Relaxed structures from a DFT study of Nb on Ni's site at the 1/2⟨110⟩ edge dislocation in Ni (Fm-3m)

They can include metastable forms and reference structures, such as a clean host or a free molecule. Learned potentials proposed many of the starting structures, and made any amorphous part.

The defect in the perfect supercell (NbNi287, net moment 180.5 μB), relaxed in RPBE with the first 48 atoms held:
288
Lattice="20.1097 0 0 10.0548 18.4719 0 0 0 8.7077" pbc="T T T"
Ni 5.027 6.157 0
Ni 7.541 6.157 0
Ni 10.055 6.157 0
Ni 12.569 6.157 0
Ni 8.798 2.052 0.726
Ni 16.339 8.21 0.726
Ni 18.853 8.21 0.726
Ni 21.367 8.21 0.726
Ni 18.853 14.367 0.726
Ni 7.541 4.105 1.451
Ni 10.055 4.105 1.451
Ni 17.596 10.262 1.451
Ni 20.11 10.262 1.451
Ni 8.798 0 2.177
Ni 6.284 6.157 2.177
Ni 8.798 6.157 2.177
Ni 11.312 6.157 2.177
Ni 18.853 12.315 2.177
Ni 15.082 8.21 2.903
Ni 17.596 8.21 2.903
Ni 20.11 8.21 2.903
Ni 22.623 8.21 2.903
Ni 8.798 4.105 3.628
Ni 18.853 10.262 3.628
Ni 5.027 6.157 4.354
Ni 7.541 6.157 4.354
Ni 10.055 6.157 4.354
Ni 12.569 6.157 4.354
Ni 8.798 2.052 5.08
Ni 16.339 8.21 5.08
Ni 18.853 8.21 5.08
Ni 21.367 8.21 5.08
Ni 18.853 14.367 5.08
Ni 7.541 4.105 5.805
Ni 10.055 4.105 5.805
Ni 17.596 10.262 5.805
Ni 20.11 10.262 5.805
Ni 8.798 0 6.531
Ni 6.284 6.157 6.531
Ni 8.798 6.157 6.531
Ni 11.312 6.157 6.531
Ni 18.853 12.315 6.531
Ni 15.082 8.21 7.257
Ni 17.596 8.21 7.257
Ni 20.11 8.21 7.257
Ni 22.623 8.21 7.257
Ni 8.798 4.105 7.982
Ni 18.853 10.262 7.982
Ni 0.024 0.039 0.008
Ni 2.527 0.007 0.001
Ni 5.035 0.003 0.003
Ni 7.543 0.002 0.001
Ni 10.052 0.002 0.001
Ni 12.561 0.003 0.003
Ni 15.068 0.008 0.001
Ni 17.572 0.039 0.008
Ni 15.081 6.161 -0.001
Ni 22.625 6.161 -0.001
Ni 7.539 12.3 0.005
Ni 10.057 12.3 0.005
Ni 12.568 12.313 0.001
Ni 15.083 12.314 -0.001
Ni 17.597 12.314 0
Ni 20.109 12.314 0
Ni 25.137 12.314 0
Ni 1.275 2.082 0.732
Ni 3.776 2.056 0.727
Ni 6.287 2.054 0.727
Ni 11.309 2.054 0.727
Ni 13.819 2.057 0.727
Ni 16.321 2.082 0.731
Ni 18.853 2.068 0.722
Ni 6.284 8.207 0.727
Ni 8.798 8.206 0.728
Ni 11.313 8.207 0.728
Ni 13.825 8.211 0.727
Ni 23.881 8.211 0.727
Ni 11.31 14.368 0.726
Ni 13.829 14.367 0.724
Ni 16.342 14.366 0.724
Ni 21.364 14.367 0.724
Ni 23.876 14.367 0.723
Ni 26.394 14.368 0.727
Ni 8.797 14.33 0.755
Ni 17.595 4.114 1.447
Ni 20.111 4.114 1.448
Ni 12.587 16.422 1.45
Ni 25.118 16.422 1.449
Ni 2.52 4.115 1.454
Ni 5.03 4.107 1.452
Ni 12.566 4.107 1.452
Ni 15.076 4.115 1.453
Ni 7.54 10.255 1.455
Ni 10.056 10.255 1.455
Ni 12.569 10.262 1.453
Ni 15.083 10.262 1.451
Ni 22.623 10.262 1.451
Ni 25.137 10.262 1.452
Ni 10.079 16.421 1.484
Ni 15.092 16.42 1.452
Ni 17.599 16.419 1.452
Ni 20.106 16.42 1.452
Ni 22.613 16.42 1.452
Ni 27.626 16.421 1.484
Ni 1.269 0.008 2.177
Ni 3.778 0.002 2.179
Ni 6.288 0.001 2.179
Ni 11.308 0.001 2.179
Ni 13.818 0.003 2.179
Ni 16.326 0.008 2.177
Ni 18.853 0.001 2.166
Ni 3.772 6.159 2.177
Ni 13.824 6.159 2.177
Ni 16.339 6.161 2.177
Ni 18.853 6.161 2.175
Ni 21.367 6.161 2.177
Ni 8.798 12.287 2.2
Ni 11.31 12.314 2.179
Ni 13.827 12.314 2.176
Ni 16.34 12.314 2.176
Ni 21.366 12.314 2.176
Ni 23.879 12.314 2.175
Ni 26.395 12.314 2.179
Ni 2.519 2.056 2.905
Ni 5.03 2.054 2.905
Ni 7.542 2.053 2.904
Ni 10.054 2.053 2.904
Ni 12.566 2.054 2.904
Ni 15.077 2.057 2.905
Ni 17.594 2.056 2.893
Ni 20.111 2.056 2.893
Ni 5.027 8.21 2.903
Ni 7.54 8.206 2.905
Ni 10.055 8.206 2.905
Ni 12.568 8.21 2.904
Ni 10.058 14.363 2.918
Ni 12.573 14.366 2.9
Ni 15.086 14.366 2.901
Ni 17.597 14.366 2.902
Ni 20.108 14.367 2.902
Ni 22.62 14.366 2.901
Ni 25.132 14.366 2.9
Ni 27.648 14.363 2.917
Ni 3.773 4.107 3.63
Ni 6.285 4.105 3.629
Ni 11.31 4.106 3.629
Ni 13.823 4.107 3.63
Ni 16.339 4.106 3.626
Ni 18.853 4.115 3.619
Ni 21.367 4.106 3.626
Ni 6.284 10.261 3.63
Ni 8.798 10.252 3.637
Ni 11.312 10.261 3.631
Ni 13.828 10.26 3.627
Ni 16.34 10.261 3.627
Ni 21.366 10.262 3.627
Ni 23.878 10.26 3.627
Ni 11.349 16.419 3.628
Ni 13.839 16.419 3.628
Ni 16.344 16.42 3.628
Ni 18.853 16.419 3.628
Ni 21.361 16.419 3.628
Ni 23.867 16.42 3.628
Ni 26.357 16.42 3.628
Ni 28.908 16.419 3.628
Ni 0.003 0.004 4.339
Ni 17.593 0.004 4.338
Ni 2.519 0.001 4.357
Ni 5.031 0.001 4.356
Ni 7.542 0.001 4.355
Ni 10.054 0.001 4.355
Ni 12.565 0.001 4.356
Ni 15.077 0.001 4.356
Ni 15.083 6.157 4.353
Ni 17.595 6.161 4.352
Ni 20.11 6.161 4.352
Ni 22.623 6.157 4.353
Ni 7.539 12.311 4.363
Ni 10.057 12.311 4.363
Ni 12.574 12.31 4.352
Ni 15.085 12.313 4.352
Ni 17.597 12.314 4.353
Ni 20.109 12.314 4.353
Ni 22.62 12.313 4.352
Ni 25.132 12.311 4.351
Ni 1.255 2.053 5.077
Ni 3.772 2.053 5.081
Ni 6.285 2.053 5.081
Ni 11.311 2.053 5.081
Ni 13.824 2.053 5.081
Ni 16.34 2.053 5.077
Ni 18.853 2.08 5.056
Ni 6.284 8.206 5.08
Ni 8.798 8.206 5.081
Ni 11.312 8.206 5.08
Ni 13.826 8.208 5.08
Ni 23.879 8.208 5.079
Ni 8.798 14.366 5.09
Ni 11.325 14.359 5.079
Ni 13.833 14.364 5.077
Ni 16.343 14.366 5.078
Ni 21.363 14.366 5.078
Ni 23.873 14.365 5.077
Ni 26.381 14.359 5.079
Ni 2.514 4.105 5.804
Ni 5.028 4.105 5.806
Ni 12.568 4.105 5.806
Ni 15.082 4.105 5.804
Ni 17.595 4.112 5.801
Ni 20.11 4.112 5.801
Ni 7.54 10.253 5.809
Ni 10.056 10.253 5.809
Ni 12.575 10.252 5.803
Ni 15.085 10.26 5.804
Ni 22.621 10.26 5.804
Ni 25.131 10.252 5.803
Ni 10.08 16.418 5.772
Ni 12.588 16.416 5.807
Ni 15.093 16.419 5.804
Ni 17.599 16.419 5.804
Ni 20.107 16.419 5.804
Ni 22.613 16.419 5.804
Ni 25.118 16.417 5.806
Ni 27.627 16.419 5.772
Ni 1.257 -0.001 6.529
Ni 3.774 0 6.533
Ni 6.287 0 6.532
Ni 11.309 0.001 6.532
Ni 13.822 0.001 6.533
Ni 16.34 -0.001 6.529
Ni 18.852 0.037 6.501
Ni 3.77 6.156 6.53
Ni 13.826 6.156 6.53
Ni 16.338 6.16 6.529
Ni 18.853 6.161 6.529
Ni 21.367 6.16 6.529
Ni 8.798 12.299 6.534
Ni 11.329 12.285 6.525
Ni 13.831 12.31 6.529
Ni 16.341 12.313 6.53
Ni 21.364 12.313 6.53
Ni 23.874 12.311 6.529
Ni 26.376 12.285 6.525
Ni 10.078 14.329 7.248
Ni 27.627 14.329 7.248
Ni 2.514 2.053 7.256
Ni 5.029 2.053 7.257
Ni 7.542 2.053 7.257
Ni 10.054 2.053 7.257
Ni 12.567 2.053 7.257
Ni 15.082 2.054 7.256
Ni 17.594 2.068 7.251
Ni 20.111 2.067 7.252
Ni 5.026 8.206 7.257
Ni 7.54 8.206 7.258
Ni 10.055 8.206 7.258
Ni 12.57 8.206 7.257
Ni 12.582 14.36 7.255
Ni 15.09 14.364 7.254
Ni 17.599 14.365 7.256
Ni 20.107 14.365 7.256
Ni 22.616 14.364 7.254
Ni 25.123 14.36 7.255
Ni 3.771 4.106 7.982
Ni 6.285 4.105 7.982
Ni 11.311 4.105 7.982
Ni 13.825 4.106 7.982
Ni 16.337 4.113 7.98
Ni 18.853 4.114 7.978
Ni 21.369 4.112 7.98
Ni 6.282 10.255 7.985
Ni 8.798 10.254 7.986
Ni 11.314 10.254 7.985
Ni 13.826 10.261 7.982
Ni 16.34 10.262 7.982
Ni 21.366 10.262 7.982
Ni 23.88 10.261 7.982
Ni 11.358 16.419 7.982
Ni 13.861 16.419 7.982
Ni 16.352 16.419 7.982
Ni 18.853 16.419 7.982
Ni 21.354 16.42 7.982
Ni 23.844 16.42 7.982
Ni 26.347 16.42 7.981
Nb 28.908 16.42 7.982
Ni 17.596 6.162 8.706
Ni 20.11 6.161 8.706
Ni 22.622 12.314 8.707
